r²SCAN+SOC predicts that BaCuSn2 (Cmcm) (r2SCAN structure, axes c < a < b) has a Sharvin conductance per unit area through the (111) plane of 0.383 ×10¹⁵ S/m².
hybrid DFT (HSE06) gives o-RuScSi (after r2SCAN structural relaxation, unit cell with b < a < c) a Sharvin conductance per unit area through the (001) plane of 0.529 ×10¹⁵ S/m², a Sharvin conductance per unit area through the (100) plane of 0.373 ×10¹⁵ S/m², a Sharvin conductance per unit area through the (010) plane of 0.639 ×10¹⁵ S/m², a Sharvin conductance per unit area through the (110) plane of 0.578 ×10¹⁵ S/m², a Sharvin conductance per unit area through the (101) plane of 0.467 ×10¹⁵ S/m² and a Sharvin conductance per unit area through the (011) plane of 0.640 ×10¹⁵ S/m².
hybrid DFT (HSE06) predicts that BaRu2P2 (I4/mmm) (r2SCAN structure) has a Sharvin conductance per unit area through the (001) plane of 0.219 ×10¹⁵ S/m², a Sharvin conductance per unit area through the (100) plane of 0.285 ×10¹⁵ S/m², a Sharvin conductance per unit area through the (110) plane of 0.278 ×10¹⁵ S/m², a Sharvin conductance per unit area through the (101) plane of 0.287 ×10¹⁵ S/m² and a Sharvin conductance per unit area through the (111) plane of 0.279 ×10¹⁵ S/m².
LAK predicts that anti-rutile NTi2 (remark: not checked against measurements) has a Sharvin conductance per unit area through the (001) plane of 0.821 ×10¹⁵ S/m², a Sharvin conductance per unit area through the (100) plane of 0.426 ×10¹⁵ S/m², a Sharvin conductance per unit area through the (110) plane of 0.423 ×10¹⁵ S/m², a Sharvin conductance per unit area through the (101) plane of 0.743 ×10¹⁵ S/m², a Sharvin conductance per unit area through the (111) plane of 0.694 ×10¹⁵ S/m² and a ⟨G/A⟩ in the ballistic limit, averaged over all plane normals of 0.584 ×10¹⁵ S/m².
DFT (r2SCAN) predicts that AlB2-type B2V (P6/mmm) (remark: not checked against measurements) has a Sharvin conductance per unit area through the (0001) plane of 1.17 ×10¹⁵ S/m², a Sharvin conductance per unit area through the (10-10) plane of 0.979 ×10¹⁵ S/m², a Sharvin conductance per unit area through the (11-20) plane of 0.983 ×10¹⁵ S/m², a Sharvin conductance per unit area through the (10-11) plane of 1.04 ×10¹⁵ S/m² and a ⟨G/A⟩ in the ballistic limit, averaged over all plane normals of 1.03 ×10¹⁵ S/m².
LAK predicts that BaPdSi (P213) (r2SCAN-optimized geometry) has a Sharvin conductance per unit area through the (001) plane of 0.158 ×10¹⁵ S/m², a Sharvin conductance per unit area through the (110) plane of 0.163 ×10¹⁵ S/m² and a Sharvin conductance per unit area through the (111) plane of 0.165 ×10¹⁵ S/m².
DFT-PBEsol gives Be12Nb (I4/mmm) (r2SCAN-optimized geometry) a Sharvin conductance per unit area through the (001) plane of 0.593 ×10¹⁵ S/m², a Sharvin conductance per unit area through the (100) plane of 0.398 ×10¹⁵ S/m², a Sharvin conductance per unit area through the (110) plane of 0.418 ×10¹⁵ S/m², a Sharvin conductance per unit area through the (101) plane of 0.551 ×10¹⁵ S/m² and a Sharvin conductance per unit area through the (111) plane of 0.524 ×10¹⁵ S/m².
RPBE gives L12 Rh3Ti (remark: not checked against measurements) a Sharvin conductance per unit area through the (001) plane of 1.06 ×10¹⁵ S/m², a Sharvin conductance per unit area through the (110) plane of 1.04 ×10¹⁵ S/m², a Sharvin conductance per unit area through the (111) plane of 1.06 ×10¹⁵ S/m² and a ⟨G/A⟩ in the ballistic limit, averaged over all plane normals of 1.05 ×10¹⁵ S/m².
DFT (r2SCAN) gives SrNi2Al9 (P6/mmm) (r2SCAN structure) a Sharvin conductance per unit area through the (0001) plane of 0.434 ×10¹⁵ S/m², a Sharvin conductance per unit area through the (10-10) plane of 0.363 ×10¹⁵ S/m², a Sharvin conductance per unit area through the (11-20) plane of 0.365 ×10¹⁵ S/m² and a Sharvin conductance per unit area through the (10-11) plane of 0.426 ×10¹⁵ S/m².
r²SCAN+SOC gives BaSn (Cmcm) (r2SCAN cell and atomic positions, with b > a > c) a Sharvin conductance per unit area through the (001) plane of 0.124 ×10¹⁵ S/m², a Sharvin conductance per unit area through the (100) plane of 0.0868 ×10¹⁵ S/m², a Sharvin conductance per unit area through the (010) plane of 0.0420 ×10¹⁵ S/m², a Sharvin conductance per unit area through the (110) plane of 0.0838 ×10¹⁵ S/m², a Sharvin conductance per unit area through the (101) plane of 0.111 ×10¹⁵ S/m² and a Sharvin conductance per unit area through the (011) plane of 0.117 ×10¹⁵ S/m².
LAK gives Ga (Cmcm) (remark: not checked against measurements; the lattice has imaginary phonons at 295 K in one or more functionals) a Sharvin conductance per unit area through the (111) plane of 1.05 ×10¹⁵ S/m² and a ⟨G/A⟩ in the ballistic limit, averaged over all plane normals of 1.02 ×10¹⁵ S/m².
DFT (r2SCAN) gives Zr5ZnSn3 (P63/mcm) (r2SCAN structure) a Sharvin conductance per unit area through the (0001) plane of 0.512 ×10¹⁵ S/m², a Sharvin conductance per unit area through the (10-10) plane of 0.220 ×10¹⁵ S/m², a Sharvin conductance per unit area through the (11-20) plane of 0.223 ×10¹⁵ S/m² and a Sharvin conductance per unit area through the (10-11) plane of 0.440 ×10¹⁵ S/m².